* CH3 on the Al-terminated RuAl(100) surface with a precoverage of 2.5 EtCp per nm², surface cell area 1.61 nm²: rev-vdW-DF2 (remark: this method missed its lab check on clean surfaces; the layer rearranges into a higher form than its reference, and a lower one may exist; the search may have missed a lower arrangement of the layer; the clean surface's cell may differ in width) change in adsorbate binding energy from the clean surface (positive = weakened, negative = strengthened) 0.33 eV
* dissociation of adsorbed NH2NH into adsorbed NHNH and H on Ir(100): rev-vdW-DF2 (remark: this method missed its lab check) activation energy (E_a) relative to the adsorbed reactant state 0.70 eV